First-principles data

mBJ predicts that Hg2MgZn3S4Se2 (No. 6) has a directionally averaged hole effective mass (harmonic mean) of 0.471 m_e.